DFT results

[DFT-r2SCAN] tetragonal Ac2MgNi2(211) surface [P4/mbm], spin-restricted: surface energy = 0.86 J/m2
[r2SCAN+rVV10] orthorhombic InMo2Ta7(010) surface [Cmcm]: surface energy = 0.69 J/m2
[DFT-r2SCAN] ThRhC2 [Amm2], (111) surface: surface energy = 1.28 J/m2
[r2SCAN+rVV10] tetragonal SbSi2Ta5(001) surface [I4/mcm]: surface energy = 2.32 J/m2
[r2SCAN+rVV10] TiVRe2 [Fm-3m], (100) surface: surface energy = 3.93 J/m2
[DFT-r2SCAN] PaIr [Cmcm], (010) surface: surface energy = 1.25 J/m2
[DFT-r2SCAN] Au2CuAl [Fm-3m], (111) surface: surface energy = 1.23 J/m2
[DFT-r2SCAN] Hf2NSn MAX phase(0001) surface: surface energy = 1.60 J/m2
[r2SCAN+rVV10] tetragonal FLaS(211) surface [P4/nmm]: surface energy = 1.00 J/m2
[DFT-PBE] B2 CdY(110) surface: surface energy = 0.95 J/m2
[DFT-r2SCAN] hexagonal Ga3Hf3Nb2(0001) surface [P6_3/mcm]: surface energy = 2.28 J/m2
[DFT-r2SCAN] trigonal Cu2P2Th(01-12) surface [P-3m1]: surface energy = 0.79 J/m2
[DFT-r2SCAN] AcInSi [I41md], (110) surface: surface energy = 0.74 J/m2
[r2SCAN+rVV10] monoclinic P2Th(11-1) surface [P2_1/m]: surface energy = 1.06 J/m2
[r2SCAN+rVV10] cubic NiSi2(331) surface [Fm-3m], spin-restricted: surface energy = 1.46 J/m2
[DFT-PBE] orthorhombic La3Tl5(111) surface [Cmcm]: surface energy = 0.64 J/m2